First-principles data

Ru(0001) with 0.25 ML of O in hcp hollows, (2×2), band of the skeletal bend at N bonded to two C and two Ru (mixed with the Hf-N stretch of N bonded to two C and Hf; motion of the slab's own bonds; the lower in wavenumber of 2 such; one mode per cell) at the reacting site after the step Hf(NMe2)4 → Hf(NMe2)3* + NMe2*, 1.0 nm² supercell by r2SCAN+rVV10 (remark: not checked against measurements; the product may have lower forms) → infrared intensity per cell for polarization perpendicular to the surface 2.9 km/mol
α-cristobalite SiO2(101) with 4.9 single silanols per nm², band of the Si-O stretch of OH bonded to Si (one mode per cell) at the reacting site after the step O-SiMe3* + GaMe3 → O-GaMe2* + SiMe4 (earlier: SiMe3(NMe2) binds at O-H and loses NMe2 as HNMe2), 1.6 nm² cell by DFT (PBEsol) (remark: not checked against measurements; the product may have lower forms) → infrared intensity per cell for polarization perpendicular to the surface 45 km/mol
Si(110) surface with all other sites capped by H, band of the umbrella of CH3 bonded to Si (one mode per cell) at the reacting site after the step SiH3CH3(g) → SiH3* + CH3* (at two bonded surface atoms (bare Si and bare Si)), 1.3 nm² supercell by r2SCAN+rVV10 (remark: not checked against measurements; the product may have lower forms) → infrared intensity per cell for polarization perpendicular to the surface 5.1 km/mol
β-Si3N4(0001) functionalized with NH2 at 6.0/nm² and NH at 6.0/nm², band of the antisymmetric Si-N stretch of NH bonded to two Si (the higher in wavenumber of 2 such; one mode per cell) at the reacting site after the step N-H* + Si(nPr)Cl3 → N-Si(nPr)Cl2* + HCl, 1.5 nm² supercell by DFT (PBEsol) (remark: not checked against measurements; the product may have lower forms) → infrared intensity per cell for polarization perpendicular to the surface 110 km/mol
(-111) facet of monoclinic HfO2 hydroxylated to 2.3 terminal and 2.3 bridging OH sites per nm², band of the bend of OH bonded to two Hf (the higher in wavenumber of 2 such; 2 modes per cell) at the reacting site before the step O-H* + SiCl4 → O-SiCl3* + HCl, 1.3 nm² supercell by rev-vdW-DF2 (remark: not checked against measurements) → infrared intensity per cell for polarization perpendicular to the surface 1.4 km/mol